Calculated properties

optB88-vdW//r2SCAN+rVV10 gives the reaction N-H* + HfCl4 → N-HfCl3* + HCl at a full inhibitor layer of octylphosphonic acid (bound by OctPO3H2 + NH2* → PC8H18O3* + NH3; 4.3 per nm²) on a-Si<sub>3</sub>N<sub>4</sub> slab terminated by NH<sub>2</sub> (4.3 nm⁻²) and NH (4.3 nm⁻²) (1.16 nm² cell) (remark: not checked against measurements; from a constrained structure, not a true saddle; its edge-sharing tetrahedra may be unusually reactive; one patch of a glass that a learned potential made; the slab has a lower form) an E<sub>TS</sub> relative to the separated reactants of 3.44 eV, an E<sub>a</sub> from the adsorbed state of 4.00 eV and a change in transition-state energy due to the inhibitor (inhibited − uninhibited, most favorable site on each) of 4.66 eV.
r2SCAN+rVV10 gives the reaction O-[C3H9Si]* + WOCl4 → O-WOCl3* + [C3H9Si]Cl at a full inhibitor layer of (dimethylamino)trimethylsilane (bound by SiMe3(NMe2) + H* → SiC3H9* + C2H7N; 2.7 per nm²), less one molecule per cell, on amorphous Al2O3 with 7.2 OH per nm² (1.11 nm² cell) (remark: not checked against measurements; one patch of a glass that a learned potential made; the slab has a lower form) an E<sub>TS</sub> relative to the separated reactants of 0.06 eV, an E<sub>a</sub> from the adsorbed state of 1.41 eV, a reaction energy from the separated reactants to the adsorbed products of -1.37 eV and a ΔE, separated reactants → separated products of -0.79 eV.
ωB97M-V//r2SCAN+rVV10 gives the reaction O-H* + Hf(NMe2)4 → O-Hf(NMe2)3* + HNMe2 (Hf(NMe2)4 = tetrakis(dimethylamido)hafnium) at a full inhibitor layer of 1,2,4-triazole (bound by triazole + OH* → C2H2N3* + H2O; 4.2 per nm²), less one molecule per cell, on amorphous HfO<sub>2</sub> surface with an OH density of 6.7 nm⁻² (1.19 nm² cell) (remark: not checked against measurements; one patch of a glass that a learned potential made; the top may be a constrained point on the way into the layer) an E<sub>TS</sub> relative to the separated reactants of -0.53 eV, an E<sub>a</sub> from the adsorbed state of 0.81 eV and a change in transition-state energy due to the inhibitor (inhibited − uninhibited, most favorable site on each) of 1.59 eV.
optB88-vdW//r2SCAN+rVV10 gives the reaction [C7H18NSi]* + Ru(EtCp)2 → EtCp* + [C7H18NSi]Ru(EtCp)* (Ru(EtCp)2 = bis(ethylcyclopentadienyl)ruthenium) at a full inhibitor layer of (diethylamino)trimethylsilane (bound by SiMe3(NEt2) → SiC7H18N* + ½ H2; 1.9 per nm²) on bare Ru(0001) (1.57 nm² cell) (remark: not checked against measurements; from a constrained structure, not a true saddle) an E<sub>TS</sub> relative to the separated reactants of 4.32 eV and an E<sub>a</sub> from the adsorbed state of 5.13 eV.
optB88-vdW//r2SCAN+rVV10 gives the reaction HfCp(OMe)3 → Hf(C5H5)(OMe)2* + OMe* (HfCp(OMe)3 = (cyclopentadienyl)trimethoxohafnium) at a full inhibitor layer of acetic acid (bound by AcOH → C2H3O2* + ½ H2; 6.7 per nm²) on bare Cu(111) (1.48 nm² cell) (remark: not checked against measurements; an unconfirmed saddle; the inhibitors move aside, over an unknown barrier) an E<sub>TS</sub> relative to the separated reactants of 1.52 eV, an E<sub>a</sub> from the adsorbed state of 2.14 eV and a change in transition-state energy due to the inhibitor (inhibited − uninhibited, most favorable site on each) of 1.88 eV.
optB88-vdW//r2SCAN+rVV10 gives the reaction [C6H6O3P]* + Ru(tmm)(CO)3 → [C6H6O3P]Ru(tmm)(CO)2* + CO (Ru(tmm)(CO)3 = tricarbonyl(trimethylenemethane)ruthenium) at a full inhibitor layer of phenylphosphonic acid (bound by PhPO3H2 + OH* → PC6H6O3* + H2O; 3.4 per nm²) on amorphous SiO<sub>2</sub> surface with an OH density of 4.1 nm⁻² (1.45 nm² cell) (remark: not checked against measurements; an unconfirmed saddle; one patch of a glass that a learned potential made; the slab has a lower form) an E<sub>TS</sub> relative to the separated reactants of 1.02 eV and an E<sub>a</sub> from the adsorbed state of 1.76 eV.
optB88-vdW//r2SCAN+rVV10 gives the reaction ZrCp(NMe2)3 → Zr(C5H5)(NMe2)2* + NMe2* (ZrCp(NMe2)3 = (cyclopentadienyl)tris(dimethylamido)zirconium) at a full inhibitor layer of aniline (bound by aniline → C6H6N* + ½ H2; 4.5 per nm²) on bare TiN(100) (1.78 nm² cell) (remark: not checked against measurements; from a constrained structure, not a true saddle; the inhibitors move aside, over an unknown barrier) an E<sub>TS</sub> relative to the separated reactants of 4.08 eV and a change in transition-state energy due to the inhibitor (inhibited − uninhibited, most favorable site on each) of 5.51 eV.
optB88-vdW//r2SCAN+rVV10 gives the reaction [C4H9S]* + CoCp(CO)2 → [C4H9S]Co(C5H5)(CO)* + CO (CoCp(CO)2 = dicarbonyl(cyclopentadienyl)cobalt) at a full inhibitor layer of butanethiol (bound by BuSH → C4H9S* + ½ H2; 6.1 per nm²) on bare Co(0001) (1.47 nm² cell) (remark: not checked against measurements; from a constrained structure, not a true saddle) an E<sub>TS</sub> relative to the separated reactants of 4.36 eV and an E<sub>a</sub> from the adsorbed state of 4.83 eV.
optB88-vdW//r2SCAN+rVV10 predicts that the reaction Al(iBu)3 → C12H26Al* + H* (by C-H scission; Al(iBu)3 = triisobutylaluminium) at a full inhibitor layer of aniline (bound by aniline → C6H6N* + ½ H2; 2.6 per nm²) on bare Mo(110) (1.54 nm² cell) (remark: not checked against measurements; from a constrained structure, not a true saddle) has an E<sub>TS</sub> relative to the separated reactants of 2.06 eV, an E<sub>a</sub> from the adsorbed state of 3.38 eV and a change in transition-state energy due to the inhibitor (inhibited − uninhibited, most favorable site on each) of 4.12 eV.
ωB97M-V//r2SCAN+rVV10 gives the reaction O-H* + HfCl4 → O-HfCl3* + HCl at a full inhibitor layer of butanethiol (bound by BuSH + OH* → C4H9S* + H2O; 5.8 per nm²), less one molecule per cell, on hydroxylated hexagonal La2O3(0001), with 10.0 OH per nm² (1.20 nm² cell) (remark: not checked against measurements; from a constrained structure, not a true saddle; the slab has a lower form; the surface has many forms, and lower ones may exist; the true top may be higher) an E<sub>TS</sub> relative to the separated reactants of -0.05 eV, an E<sub>a</sub> from the adsorbed state of 0.60 eV and a change in transition-state energy due to the inhibitor (inhibited − uninhibited, most favorable site on each) of 2.58 eV.
r2SCAN+rVV10 gives the reaction O-H* + Ru(EtCp)2 → O-Ru(EtCp)* + EtCpH (Ru(EtCp)2 = bis(ethylcyclopentadienyl)ruthenium) at a full inhibitor layer of ethanol (bound by EtOH + OH* → C2H5O* + H2O; 3.4 per nm²), less one molecule per cell, on amorphous MoO<sub>3</sub>, OH coverage 4.1 nm⁻² (native MoOx model) (1.46 nm² cell) (remark: not checked against measurements; from a constrained structure, not a true saddle; one patch of a glass that a learned potential made) an E<sub>TS</sub> relative to the separated reactants of 0.46 eV and a change in transition-state energy due to the inhibitor (inhibited − uninhibited, most favorable site on each) of 0.59 eV.
r2SCAN+rVV10 gives the reaction MoO2(acac)2 → C10H13MoO6* + H* (by C-H scission; MoO2(acac)2 = bis(acetylacetonato)dioxomolybdenum) at a full inhibitor layer of aniline (bound by aniline → C6H6N* + ½ H2; 2.7 per nm²) on W (110), bare (1.48 nm² cell) (remark: not checked against measurements) an E<sub>TS</sub> relative to the separated reactants of -0.51 eV, an E<sub>a</sub> from the adsorbed state of 2.60 eV and a change in transition-state energy due to the inhibitor (inhibited − uninhibited, most favorable site on each) of 5.79 eV.
rev-vdW-DF2//r2SCAN+rVV10 gives the reaction MoCl5 → MoCl4* + Cl* at a full inhibitor layer of butanethiol (bound by BuSH → C4H9S* + H*; 4.4 per nm²) on bare Pnma-NiSi(010) (b < a, c) (1.13 nm² cell) (remark: not checked against measurements; the slab has a lower form) an E<sub>TS</sub> relative to the separated reactants of 0.35 eV.
r2SCAN+rVV10 predicts that the reaction Hf(NMe2)4 → C8H23HfN4* + H* (by C-H scission; Hf(NMe2)4 = tetrakis(dimethylamido)hafnium) at a full inhibitor layer of acetic acid (bound by AcOH → C2H3O2* + ½ H2; 7.2 per nm²) on Pt (111), bare (1.67 nm² cell) (remark: not checked against measurements; an inhibitor lifts off the surface, over an unknown barrier; an unconfirmed saddle; includes a rearrangement of the surface; the inhibitors move aside, over an unknown barrier) has an E<sub>TS</sub> relative to the separated reactants of 0.24 eV, an E<sub>a</sub> from the adsorbed state of 0.81 eV and a change in transition-state energy due to the inhibitor (inhibited − uninhibited, most favorable site on each) of 3.76 eV.
rev-vdW-DF2//r2SCAN+rVV10 predicts that the reaction Si-H* + Hf(NEtMe)4 → Si-Hf(NEtMe)3* + HNEtMe (Hf(NEtMe)4 = tetrakis(ethylmethylamido)hafnium) on hydrogen-terminated silicon (110) surface with one H atom on each topmost Si (1.25 nm² cell) (remark: r2SCAN+rVV10 missed its lab check on barriers; a higher saddle may lie on the way) has an E<sub>TS</sub> relative to the separated reactants of -0.01 eV.
r2SCAN+rVV10 gives the reaction O-H* + HfCl4 → O-HfCl3* + HCl at a full inhibitor layer of (dimethylamino)trimethylsilane (bound by SiMe3(NMe2) + H* → SiC3H9* + C2H7N; 2.3 per nm²), less one molecule per cell, on hydroxylated rutile SnO<sub>2</sub>(110) (4.7 terminal and 4.7 bridging OH per nm²) (1.29 nm² cell) (remark: not checked against measurements; an unconfirmed saddle; sensitive to the slab's thickness) an E<sub>TS</sub> relative to the separated reactants of -1.06 eV, an E<sub>a</sub> from the adsorbed state of 0.80 eV and a change in transition-state energy due to the inhibitor (inhibited − uninhibited, most favorable site on each) of -0.04 eV.
ωB97M-V//r2SCAN+rVV10 gives the reaction O-[C3H9Si]* + HfCl4 → O-HfCl3* + [C3H9Si]Cl at a full inhibitor layer of (dimethylamino)trimethylsilane (bound by SiMe3(NMe2) + H* → SiC3H9* + C2H7N; 3.3 per nm²) on Si<sub>0.5</sub>Ge<sub>0.5</sub>(100) with Si–Ge dimers each carrying OH on the Si and H on the Ge, the OH alternating sides along the row (1.22 nm² cell) (remark: not checked against measurements; a higher saddle may lie on the way; one random arrangement of the alloy) an E<sub>TS</sub> relative to the separated reactants of 2.07 eV and an E<sub>a</sub> from the adsorbed state of 2.48 eV.
HSE06-D3(BJ)//r2SCAN+rVV10 gives the reaction HfCl4 → HfCl3* + Cl* at a full inhibitor layer of butylphosphonic acid (bound by BuPO3H2 → PC4H10O3* + H*; 2.8 per nm²) on wurtzite CoO(0001) with 5.7 bridging OH per nm² (a model of cobalt's native oxide) (1.40 nm² cell) (remark: not checked against measurements; a higher saddle may lie on the way; from a constrained structure, not a true saddle) an E<sub>TS</sub> relative to the separated reactants of -1.06 eV, an E<sub>a</sub> from the adsorbed state of 0.53 eV and a change in transition-state energy due to the inhibitor (inhibited − uninhibited, most favorable site on each) of 1.90 eV.
r2SCAN+rVV10 gives the reaction Hf(NMe2)4 → Hf(NMe2)3* + NMe2* (Hf(NMe2)4 = tetrakis(dimethylamido)hafnium) at a full inhibitor layer of (dimethylamino)trimethylsilane (bound by SiMe3(NMe2) → SiC5H14N* + ½ H2; 2.0 per nm²) on bare Rh(111) (0.99 nm² cell) (remark: not checked against measurements; a surface atom is drawn up, over an unknown barrier; from a constrained structure, not a true saddle; r2SCAN+rVV10's magnetism here may be an artefact) an E<sub>TS</sub> relative to the separated reactants of 2.87 eV, an E<sub>a</sub> from the adsorbed state of 3.89 eV and a change in transition-state energy due to the inhibitor (inhibited − uninhibited, most favorable site on each) of 6.11 eV.
rev-vdW-DF2//r2SCAN+rVV10 predicts that the reaction MoCl5 → MoCl4* + Cl* on H-terminated Ge(100)-(2×1), one H per surface dimer atom (1.28 nm² cell) (remark: r2SCAN+rVV10 missed its lab check on barriers; a lower path may exist) has an E<sub>TS</sub> relative to the separated reactants of 0.19 eV.